CaIrInGa$_{2}$Al (001) (#51), 21.3 Å thick by r2SCAN+SOC -> E$_{surf}$ 1.07 J/m²
TiMnAl2 (P4/mmm), neutral Al-on-Mn antisite, 32-atom cell, from the pure elements by DFT (r2SCAN) -> E$_{f}$ 0.39 eV
PdCu3Ga3 (P63/m), (0001) surface, 8.3 Å film by DFT (PBEsol) -> DOS within ~0.2 eV of E$_{F}$ 0.400 states/eV per atom
Au$_{2}$HgSiSTeSe$_{2}$ (#8) by DFT (PBEsol) -> mean interatomic distance between tellurium and its 4 nearest neighbouring atoms 2.741 Å
Y2NiN2 (I4/mmm) by PBEsol+DMFT -> largest long-lived d-shell local moment in the paramagnetic state 0.023 Bohr magnetons, largest instantaneous d-electron local moment 0.876 Bohr magnetons
Sc2IrPd3Si4 (C222), Ni substituting for Pd (4-fold site), 1 in 9 by DFT (PBEsol) -> substitution energy E$_{sub}$ 0.02 eV
CaCoPdGe2 (I-4m2), (100) surface, 6.1 Å film by DFT (r2SCAN) -> DOS within ~0.2 eV of E$_{F}$ 0.457 states/eV per atom, spin polarisation in the vicinity of the Fermi level 0.65 %
SrAu$_{2}$ZnGa (#119), neutral native Sr interstitial, calculated in a cell of 25 atoms by r2SCAN+SOC -> DOS within ~0.4 eV of E$_{F}$ 0.367 states/eV per atom
KIrS$_{2}$ (11$\bar{2}$0) (#164), 3.7 Å thick by optB88-vdW (remark: doubtful: it includes the strain energy of another functional's geometry) -> E$_{surf}$ 0.85 J/m²
VP4 (C2/m), (001) surface, 19.5 Å film by r2SCAN-L -> DOS within ~0.2 eV of E$_{F}$ 0.386 states/eV per atom
CoPtCuAl$_{5}$, (110)-cut slab, roughly 8 angstroms thick by DFT (LDA) -> net magnetic moment μ 0.00 μB per atom
γ-MoC (P-6m2), Au substituting for Mo, 1 in 18 by vdW-DF3-opt2 -> DOS within ~0.4 eV of E$_{F}$ 0.295 states/eV per atom